{"compound": "LaP2", "space_group": "Cc", "system": "Sr substituting for La (site 3 of 4), 1 in 8", "method": "DFT-LDA", "remark": "doubtful: it includes the strain energy of another functional's geometry", "substitutional energy [eV]": 1.57}
{"compound": "InSiTe3", "space_group": "P-31m", "system": "sheet, 2 layers", "method": "GAM", "electron affinity (EA) [eV]": 4.26}
{"compound": "Sc2Mn2Fe3CoC2", "space_group": "No. 69", "method": "HSE06 hybrid DFT", "remark": "doubtful: it includes the strain energy of another functional's geometry", "formation energy per atom [eV atom⁻¹]": 0.18}
{"compound": "Cs2Rb2Cd4SbAs3", "space_group": "No. 107", "method": "HSE06 hybrid DFT", "m_e* [mₑ]": 0.21}
{"compound": "RhPt2Zn3", "space_group": "P4/mmm", "method": "vdW-DF3-opt2", "calculated bandgap [eV]": 0.00}
{"compound": "MgPbP2", "space_group": "No. 122", "method": "HSE06 hybrid DFT", "density [g/cc]": 4.649, "mean NN distance [Å]": 2.559, "unit cell dimension a [Å]": 5.952, "lattice parameter c [Å]": 11.84, "average distance from Pb to its 4 nearest neighbors [Å]": 2.599}
{"compound": "Sr6RhPt", "space_group": "No. 163", "system": "neutral Rh vacancy, 32-atom supercell, referenced to the pure elements", "method": "optB88-vdW", "remark": "doubtful: it includes the strain energy of another functional's geometry", "defect formation energy [eV]": 1.12}
{"compound": "Sc3SnO", "space_group": "No. 221", "system": "neutral O vacancy, 35-atom supercell", "method": "HSE06 hybrid DFT", "near-Fermi-level density of states (DOS, window half-width ≈ 0.4 eV) [states/eV per atom]": 0.723}
{"compound": "SrIrZnO5", "space_group": "No. 15", "system": "neutral antisite Sr on the Zn sublattice, 32-atom supercell, referenced to the pure elements", "method": "r2SCAN+D3(BJ)", "remark": "doubtful: it includes the strain energy of another functional's geometry", "defect formation energy [eV]": -1.38}
{"compound": "A15 Nb3Si", "space_group": "No. 223", "system": "Sb-on-Nb substitution, 1 of 24 replaced", "method": "HSE06 hybrid DFT", "substitutional energy [eV]": 0.04}
{"compound": "Al5P2Sb3", "space_group": "No. 44", "system": "(100) facet, 4.2 Å thick film", "method": "DFT (PBEsol)", "electron affinity (EA) [eV]": 3.87}
{"compound": "TiNbC", "space_group": "R3m", "system": "P substituting for C (site 2 of 2), 1 in 8", "method": "DFT-LDA", "remark": "doubtful: it includes the strain energy of another functional's geometry", "substitutional energy [eV]": 0.82}